(100) MgLaPt surface (P4/nmm, No. 129), 4.2 Å film / hybrid DFT (HSE06) (remark: doubtful: it includes the strain energy of another functional's geometry) / surface energy σ 0.71 J/m²
(001) CaMnF$_6$ surface (Fm$\bar{3}$m, No. 225), 12.1 Å film / hybrid DFT (HSE06) / surface energy σ 0.30 J/m²
(100) Zr$_2$Rh$_2$Au surface (P4/mbm, No. 127), 3.7 Å film / HISS (remark: doubtful: it includes the strain energy of another functional's geometry) / surface energy σ 1.95 J/m²
(110) TiNi$_3$Zn$_2$ surface (P4/mmm, No. 123), 7.7 Å film / DFT (r2SCAN) / surface energy σ 1.81 J/m²
(110) Co$_5$Si surface (P4/mmm, No. 123), 7.3 Å film / hybrid DFT (HSE06) (remark: doubtful: it includes the strain energy of another functional's geometry) / surface energy σ 1.52 J/m²
PtBi2 (Pnnm), (110) surface, 8.6 Å film / HISS+SOC (remark: doubtful: it includes the strain energy of another functional's geometry) / surface energy σ 0.75 J/m²
(100) La$_2$Ni$_4$P$_3$ surface (I$\bar{4}$m2, No. 119), 7.9 Å film / N12 (remark: doubtful: it includes the strain energy of another functional's geometry) / surface energy σ 1.60 J/m²
K5AuCl4 (C2/m), (010) surface, 4.4 Å film / optPBE-vdW (remark: doubtful: it includes the strain energy of another functional's geometry) / surface energy σ 0.31 J/m²